When cubic AlLaBaSiO6 (F-43m, #216) (temperature: 600) is calculated with r²SCAN, the lattice thermal conductivity in its best direction at 600 K by the Boltzmann equation in r2SCAN is 4.12 W/(m K), the mean lattice thermal conductivity with one isotope of each element at 600 K by the Boltzmann equation in r2SCAN is 4.12 W/(m K), the share of the heat-carrying phonons' scattering that is by four-phonon collisions at 600 K by the Boltzmann equation in r2SCAN is 14.1 %, the free path beyond which half of the heat is carried at 600 K by the Boltzmann equation in r2SCAN is 15.6 nm, the lattice thermal conductivity along a at 600 K by the Boltzmann equation in r2SCAN is 4.12 W/(m K) and the lattice thermal conductivity along b at 600 K by the Boltzmann equation in r2SCAN is 4.12 W/(m K).
We ran r²SCAN on orthorhombic TaAcO4 (Cmc21, #36) and found that its lattice thermal conductivity in its best direction at 600 K by the Boltzmann equation in r2SCAN is 3.00 W/(m K).